GaTiZn (#194) / DFT-PBEsol / formation energy from the elements -0.38 eV atom⁻¹
Ca$_{4}$CdPbSn (#160), 1 + 1 superlattice / DFT-r2SCAN / formation energy from the elements -0.64 eV atom⁻¹
AlCu$_{3}$GaHf$_{2}$Ni (#156), 2 + 2 superlattice / DFT-PBEsol / formation energy from the elements -0.41 eV atom⁻¹
Cu3Ir (P63/mmc) / DFT-r2SCAN / formation energy from the elements 0.14 eV atom⁻¹
Rh$_{6}$SbTa (#123), 2 + 2 superlattice / DFT-PBEsol / formation energy from the elements -0.45 eV atom⁻¹
AlY3C (Pm-3m) / MACE-MPA-0 (machine-learned potential) / formation energy from the elements -0.45 eV atom⁻¹
ordered Ba$_{0.5}$Sr$_{0.5}$AuP (#119), 1 + 1 superlattice / r2SCAN+SOC (remark: doubtful: it includes the strain energy of another functional's geometry) / formation energy from the elements -0.96 eV atom⁻¹
Ge$_{4}$MoV (#67), 2 + 2 superlattice / DFT-r2SCAN / formation energy from the elements -0.09 eV atom⁻¹
CrCu$_{6}$Hf (#123), 1 + 1 superlattice / rMS-RPBEl / formation energy from the elements 0.12 eV atom⁻¹
Ge$_{2}$Ni (#58) / RPA@r2SCAN / formation energy from the elements -0.05 eV atom⁻¹
Co$_{4}$Rh (#87) / PET-OMat-S (machine-learned potential) / formation energy from the elements 0.04 eV atom⁻¹
HfZrGe2 (Pmc21), 2 + 2 superlattice / vdW-DF3-opt1 (remark: doubtful: it includes the strain energy of another functional's geometry) / formation energy from the elements -0.78 eV atom⁻¹
Ba4Sb2Sn2AsP (P-1), 2 + 2 superlattice / optPBE-vdW / formation energy from the elements -0.88 eV atom⁻¹
ordered In$_{0.25}$Al$_{0.5}$Ga$_{0.25}$As$_{0.25}$P$_{0.25}$Sb$_{0.5}$ (#1), 1 + 1 superlattice / r2SCAN+D3(BJ) (remark: doubtful: it includes the strain energy of another functional's geometry) / formation energy from the elements -0.36 eV atom⁻¹
BSc$_{3}$ (#166) / DFT-r2SCAN / formation energy from the elements 0.03 eV atom⁻¹
LaCuAuGe2 (I-4m2) / PET-MAD-S 1.6 (machine-learned potential) / formation energy from the elements -0.61 eV atom⁻¹
Ba2CPNIBr (Pm), 2 + 2 superlattice / DFT-r2SCAN / formation energy from the elements -1.44 eV atom⁻¹
Mo$_{4}$Ta (#87) / SG4 / formation energy from the elements -0.10 eV atom⁻¹
RbAlAs (C2/m) / PET-OMat-S+D3(BJ) (machine-learned potential) / formation energy from the elements -0.42 eV atom⁻¹
Hg2Cd2S2TeSe (R3m), 2 + 2 superlattice / DFT-PBEsol / formation energy from the elements -0.33 eV atom⁻¹
ordered Ba$_{0.5}$Ca$_{0.5}$Si$_{2}$ (#191), 1 + 1 superlattice / vdW-DF / formation energy from the elements -0.33 eV atom⁻¹
CMgZn (#216), 1 + 1 superlattice / DFT (LDA) / formation energy from the elements 0.33 eV atom⁻¹
AuBa$_{2}$Pt (#160) / rVV10 (remark: doubtful: it includes the strain energy of another functional's geometry) / formation energy from the elements -0.63 eV atom⁻¹
MgHfZrPd (P4mm) / DFT (LDA) (remark: doubtful: it includes the strain energy of another functional's geometry) / formation energy from the elements -0.39 eV atom⁻¹